First-principles data

## pristine tungsten (110) substrate, I atom (bonded to Hf, and to W of the surface; one of 2 alike) of intact adsorbed HfI4, coverage = 0.88/nm2
r²SCAN+rVV10 results
remark: partly dissociated, with a bond stretched by over 18%
bond distance R(I–Hf): 2.86 Å
I–W bond length to the surface: 2.90 Å
vertical position with respect to the top non-H surface atom prior to adsorption: 2.9 Å

## amorphous Si3N4 slab terminated by NH2 (4.3 nm⁻²) and NH (4.3 nm⁻²), I atom (bonded to Hf; one of 4 alike) of intact adsorbed HfI4, coverage = 0.86/nm2
r²SCAN+rVV10 results
remark: one small patch, and a learned potential made the glass; the surface is metastable, as it has a lower form; at best metastable, as a reacted form is lower
bond distance R(I–Hf): 2.86 Å
vertical position with respect to the top non-H surface atom prior to adsorption: 0.9 Å

## Mo(110) with one threefold-site O atom per two top-layer Mo atoms (2×1 periodicity), I atom (bonded to Hf, and to 3 Mo of the surface) of intact adsorbed HfI4, coverage = 0.89/nm2
r²SCAN+rVV10 results
bond distance R(I–Hf): 3.00 Å
shortest adsorbate–surface I–Mo distance: 2.93 Å
distance from I to the farthest surface Mo atom bonded to it: 3.20 Å
vertical position with respect to the top non-H surface atom prior to adsorption: 1.5 Å

## hydroxylated monoclinic HfO2(-111), with 2.3 terminal OH and 2.3 bridging OH per nm², I atom (in HfI3; bonded to Hf, and to Hf of the surface; one of 2 alike) of reacted HfI4 (split into HfI3 (on Hf and O) and I (on Hf)), coverage 0.76 per nm²
r²SCAN+rVV10 results
remark: other products may be lower
bond distance R(I–Hf): 2.83 Å
I–Hf bond length to the surface: 3.21 Å
vertical position with respect to the top non-H surface atom prior to adsorption: 1.4 Å

## dried amorphous SiO2, with strained, exposed Si and 1.4 free OH per nm², I atom (in HfI4; bonded to Hf, and to Si of the surface) of reacted HfI4 (inserted into a surface Si-O bond), coverage 0.69 per nm²
r²SCAN+rVV10 results
remark: one small patch, and a learned potential made the glass; the surface is metastable, as it has a lower form; other products may be lower
bond distance R(I–Hf): 3.10 Å
I–Si bond length to the surface: 2.50 Å
vertical position with respect to the top non-H surface atom prior to adsorption: 0.7 Å